Q: What does HSE06 give for a Pd substitutional on Al in wurtzite aluminum nitride (space group P6_3mc, no. 186) (charge +2, spin 1/2, about Cs symmetry, nucleus: Al with 4 N at 1.87 to 1.96 Å, 3.21 Å from the atom with the most spin, mean of 2 alike)?
A: The quadrupole coupling eQVzz/h of ²⁷Al is 6.37 MHz, the field-gradient asymmetry η is 0.42, the net spin on the atom (in its Voronoi cell) is 0.002 electrons and the net p spin on the atom (in its PAW sphere) is 0.001 electrons.

Task: estimate the r2SCAN on HSE06 geometries result for a Mo substitutional on Al in α-alumina (space group R-3c, no. 167) (charge 0, spin 3/2, about C3 symmetry, nucleus: Al with 6 O at 1.84 to 1.98 Å, 3.53 Å from the atom with the most spin, mean of 3 alike).
Answer: quadrupole coupling eQVzz/h of ²⁷Al 2.14 MHz and net spin on the atom (in its Voronoi cell) 0.004 electrons